DFT results

We ran r2SCAN+rVV10 on V (space group Im$\bar{3}$m) (+0.75% uniaxial strain parallel to [111]) and found that its ρλ along the c-axis is 3.467 10⁻¹⁶ Ω m², its strain-induced change in total energy is 0.176 meV per atom and its uniaxial stress (tension positive) is 0.500 GPa.

We ran r²SCAN on CuInSn (space group P4$_2$/mmc) (constrained to the AuInSn lattice) and found that its ρλ along the c-axis is 10.99 10⁻¹⁶ Ω m².

When Ge$_2$HfLaPt$_2$ (space group P$\bar{3}$m1) is calculated with r²SCAN, the ρλ along the c-axis is 16.50 10⁻¹⁶ Ω m².

We ran r²SCAN on B$_2$Co$_2$Mg (space group I4/mmm) and found that its ρλ along the c-axis is 40.33 10⁻¹⁶ Ω m².

We ran r²SCAN on MoNb$_4$W (space group P$\bar{3}$m1) and found that its ρλ along the c-axis is 6.063 10⁻¹⁶ Ω m².

We ran r²SCAN on Ag$_2$LaMg$_2$ (space group I4/mmm) and found that its ρλ along the c-axis is 11.40 10⁻¹⁶ Ω m².

We ran PBEsol on PdNiGe (space group P4/nmm) and found that its ρλ along the c-axis is 32.07 10⁻¹⁶ Ω m².

We ran PBEsol on AlB$_4$Mg (space group P6/mmm) (1/1 superlattice) and found that its ρλ along the c-axis is 16.61 10⁻¹⁶ Ω m².

We ran r²SCAN on GeSe$_2$Ta (space group P$\bar{6}$m2) (remark: doubtful) and found that its ρλ along the c-axis is 47.57 10⁻¹⁶ Ω m².

When Ga$_2$InSb$_2$ (space group P$\bar{3}$m1) is calculated with r²SCAN, the ρλ along the c-axis is 20.57 10⁻¹⁶ Ω m².

When CuGaLu (space group P6$_3$/mmc) is calculated with r²SCAN, the ρλ along the c-axis is 6.848 10⁻¹⁶ Ω m².

We ran r²SCAN on Ti4RuCu (space group P4/mmm) and found that its ρλ along the c-axis is 31.14 10⁻¹⁶ Ω m².

When GaInScZr (space group P4mm) is calculated with r²SCAN, the ρλ along the c-axis is 25.44 10⁻¹⁶ Ω m².

We ran r²SCAN on LaPd$_2$Zr (space group P4/mmm) and found that its ρλ along the c-axis is 15.15 10⁻¹⁶ Ω m².

When MgZn (space group R$\bar{3}$m) is calculated with r²SCAN, the ρλ along the c-axis is 9.154 10⁻¹⁶ Ω m².

When Al$_2$AsNi$_3$ (space group R$\bar{3}$m) is calculated with PBEsol, the ρλ along the c-axis is 10.07 10⁻¹⁶ Ω m², the isotropic Poisson ratio (VRH) is 0.334, the longitudinal wave velocity of the polycrystalline aggregate is 6.048 km/s, the transverse wave speed c$_T$ in a polycrystalline solid is 3.022 km/s and the Debye characteristic temperature from elastic data is 434.7 K.

When CaPPd (space group P6$_3$/mmc) is calculated with r²SCAN, the ρλ along the c-axis is 48.88 10⁻¹⁶ Ω m².

We ran r²SCAN on Cu$_2$HfSi$_2$ (space group I4/mmm) and found that its ρλ along the c-axis is 35.42 10⁻¹⁶ Ω m².

We ran r²SCAN on InPdTi (space group P6$_3$/mmc) and found that its ρλ along the c-axis is 5.208 10⁻¹⁶ Ω m².

When CaRhSn3 (space group I4mm) is calculated with r²SCAN, the ρλ along the c-axis is 16.05 10⁻¹⁶ Ω m².

We ran r²SCAN on CuGe$_2$La$_2$Ni (space group P$\bar{6}$m2) and found that its ρλ along the c-axis is 315.5 10⁻¹⁶ Ω m².

When AgCu5 (space group R32) is calculated with PBEsol, the ρλ along the c-axis is 8.888 10⁻¹⁶ Ω m².

When Pt$_2$SnSrZn (space group I$\bar{4}$m2) is calculated with r²SCAN, the ρλ along the c-axis is 17.25 10⁻¹⁶ Ω m².

When CuPt$_5$ (space group P4/mmm) is calculated with r²SCAN, the ρλ along the c-axis is 7.223 10⁻¹⁶ Ω m².

When BaGaNi (space group P6$_3$/mmc) is calculated with r²SCAN, the ρλ along the c-axis is 19.54 10⁻¹⁶ Ω m².

When Au$_2$CaGaGe (space group I4mm) is calculated with r²SCAN, the ρλ along the c-axis is 12.56 10⁻¹⁶ Ω m².

When Ge$_3$Mo$_2$ (space group I4/mmm) is calculated with r²SCAN, the ρλ along the c-axis is 14.65 10⁻¹⁶ Ω m².

When CuGa$_2$Pd$_2$Y (space group P$\bar{3}$m1) is calculated with r²SCAN, the ρλ along the c-axis is 16.67 10⁻¹⁶ Ω m².

We ran r²SCAN on LaNiRuSn$_2$ (space group I$\bar{4}$m2) and found that its ρλ along the c-axis is 11.90 10⁻¹⁶ Ω m².

When As$_2$Ni$_2$Ti (space group P$\bar{3}$m1) is calculated with PBEsol, the ρλ along the c-axis is 7.511 10⁻¹⁶ Ω m².

When AlPt$_2$SiSr (space group I$\bar{4}$m2) is calculated with PBEsol, the ρλ along the c-axis is 29.29 10⁻¹⁶ Ω m².

When GaPdRuTi (space group I$\bar{4}$m2) (constrained to the ZrRuPdGa lattice) is calculated with r²SCAN, the ρλ along the c-axis is 6.013 10⁻¹⁶ Ω m².